Simulation summary

DFT (LDA) predicts that Mg<sub>6</sub>ZnAl in P4/mmm, No. 123 (remark: doubtful: it includes the strain energy of another functional's geometry) has a formation enthalpy of 0.01 eV/atom.
hybrid DFT (HSE06) gives FeRh6Pd in Pmm2 (remark: not the ground state; doubtful: it includes the strain energy of another functional's geometry) a formation enthalpy of -0.10 eV/atom.
DFT (r2SCAN) gives Ga<sub>4</sub>BN<sub>2</sub>P<sub>3</sub> in R3m, No. 160 a formation enthalpy of 0.03 eV/atom.
SevenNet-l3i5 (machine-learned potential) gives Sr<sub>3</sub>PbH<sub>2</sub> in Cmcm, No. 63 (remark: doubtful: it relaxed to a cell whose proportions differ from the given one's by over 8%) a formation enthalpy of -0.57 eV/atom.
TPSS predicts that MoSn<sub>3</sub>S<sub>7</sub>Te in P3m1, No. 156 (remark: doubtful: it includes the strain energy of another functional's geometry) has a formation enthalpy of -0.31 eV/atom.
DFT (PBEsol) predicts that TiCrAl<sub>6</sub> in P4/mmm, No. 123 has a formation enthalpy of -0.27 eV/atom.
SCAN+rVV10 gives thallium lead trichloride in Pnma, No. 62 (remark: doubtful: it includes the strain energy of another functional's geometry) a formation enthalpy of -1.28 eV/atom.
vdW-DF gives W2ZnC in R-3m a formation enthalpy of 0.15 eV/atom.